Calculations on a surface Hf atom (bonded to 6 O, and to Br of the adsorbate; 3.1 Å below the adsorbate-free surface's top heavy atom) beside reacted SiBr4 (split into Br3Si (on O) and Br (on Hf)) on amorphous HfO$_2$ bearing 6.7 OH groups per square nanometer (adsorbate coverage of 0.84 per nm²) with r2SCAN ΔSCF on r2SCAN+rVV10 geometries (remark: its lab check passed, but had no case like this; one small patch, and a learned potential made the glass; other products may be lower; less sure for a transition metal in a compound) yield an E$_B$(Hf 4f7/2) − E$_B$(substrate Hf 4f7/2) of 0.54 eV, an initial-state term of ΔE$_B$(Hf 4f7/2) relative to the substrate line of 0.57 eV and a final-state relaxation term in BE(Hf 4f7/2) − BE(substrate Hf 4f7/2) of -0.03 eV.